First-principles data

1. Cu substituting for Si at the Σ19 (331)[1-10] symmetric tilt grain boundary in diamond-cubic Si, substituting for Si 3.8 Å from the boundary plane, charge 0, one solute atom per 0.97 nm²: r2SCAN meta-GGA (remark: not checked against measurements) E_seg relative to a substitutional site in bulk Si (negative if bound) -0.30 eV